1. ferroelectric orthorhombic HfO2, carbon-hydrogen pair (C_O–H_i), charge +1, at a 3-fold site of O, C1 symmetry, local vibrational mode: the highest of 4, mainly a stretch of C-H: PBEsol at r2SCAN's lattice harmonic vibrational frequency 2925 cm⁻¹
2. bare Al(111), reaction Ta(NMe2)5 → Ta(NMe2)4* + NMe2* (dissociative adsorption), 1.10 nm² cell: RPBE//r2SCAN+rVV10 (remark: not checked against measurements; a structure isn't fully relaxed) energy of reaction, from isolated reactants to product 0.60 eV
3. Au (space group Fm-3m), free-standing 0.71 nm thick (111) film, 3 atomic layers, with 6.8 Cl atoms/nm² adsorbed in an ordered layer on the top face, 300 K, current along [10-1]: r²SCAN (remark: not checked against measurements; the adsorbed atoms are so close that they probably repel and overlap) Sharvin conductance per unit width with E_F shifted by -0.2 eV 5.83 G₀/nm, Sharvin conductance per unit width with E_F shifted by -0.1 eV 6.18 G₀/nm, Sharvin conductance per unit width with E_F shifted by +0.1 eV 5.61 G₀/nm, Sharvin conductance per unit width with E_F shifted by +0.2 eV 5.65 G₀/nm
4. N-vacancy–2H complex near the interface of an Al2O3 overlayer on Al0.25Ga0.75N(0001), in the Al0.25Ga0.75N, 1.5 Å away from interface 1 with Al2O3, gallium face (0001): HSE (remark: one site in one model; the passivant doesn't stay bonded at the defect; the defect moves or rebonds away from this site; its depth differs with its charge) net spin magnetic moment in charge state +4 1 μ_B, Hirshfeld spin moment of the Ga atom carrying the most spin, charge state +4 0.41 μ_B